Simulation summary

RPBE on rescaled r²SCAN geometries predicts that a C interstitial in titanium nitride (space group Fm-3m, #225) (host N forced off its site and replaced there by C, exposed to 1 bar CH4 + 1 bar H2, compound formation suppressed) (remark: not checked against measurements) has a log10 of the solubility in C atoms per host atom (100 °C) of -80.2, a log10 of the solubility in C atoms per host atom (400 °C) of -41.9 and a log10 of the solubility in C atoms per host atom (800 °C) of -23.8.